Cr8Ni (I4/mmm) by BLYP (remark: doubtful: it includes the strain energy of another functional's geometry) => formation energy 0.1 eV/atom